Calculated properties

compound, system, functional, remark, "overall free-energy barrier ΔG‡ (25 °C, largest climb from the reactants or any earlier minimum, even an off-pathway one) [kJ/mol]", log10 of the pseudo-first-order Eyring rate constant per bond in s⁻¹ at 25 °C and 1 mol/L etchant
AcOH-assisted H₂O cleavage of the Si-N bond of Si(NH₂)₃-N(SiH₃)₂ in water (Si₃N₄ cluster model), "associative pathway, 3 additional explicit waters, etchant concentration 1 mol/L", LC-ωPBE-D3(BJ)/SMD//B3LYP-D4, "this method missed its lab check; probably overstates the barrier, as another protonated group would leave first; ωB97M-V's Si-N barriers are far below those from measured etch rates", 61.5, 2.0